When a substitutional silver impurity at the Σ5 (310)[001] symmetric tilt grain boundary in face-centered cubic copper (1 Ag atom per 0.20 nm² of GB, loaded normal to the GB at 0 K, lateral dimensions fixed, 40-site bicrystal, minimum width 3.6 Å, GB spacing 12 Å, strain relative to the clean bicrystal length, tension positive) is calculated with r2SCAN (remark: not fully relaxed), the axial stress at an applied strain of 18% is 10.9 GPa.
When K substituting for Au at the Σ7 (321)[-111] symmetric tilt grain boundary in fcc Au (one K atom per 0.32 nm² of boundary, pulled along its normal at 0 K with the lateral lattice held, 44-site bicrystal 5.1 Å across at its narrowest with boundaries 12 Å apart, strain counted from the clean bicrystal's length, tension positive) is calculated with PBEsol, the axial stress at an applied strain of 0% is -4.3 GPa, the axial stress at an applied strain of 3% is 1.1 GPa and the axial stress at an applied strain of 6% is 2.5 GPa.
When a perfect crystal of L12 Al3Sc (uniaxial tensile strain perpendicular to (111) at 0 K, no Poisson contraction or shear, minimal cell precluding slip, positive in tension) is calculated with RPBE, the axial stress at an applied strain of 30% is 13.1 GPa.
We ran PBEsol on a perfect crystal of hcp Ru (uniaxial tensile strain perpendicular to (20-21) at 0 K, no Poisson contraction or shear, minimal cell precluding slip, positive in tension) and found that its axial stress at an applied strain of 30% is 44.5 GPa.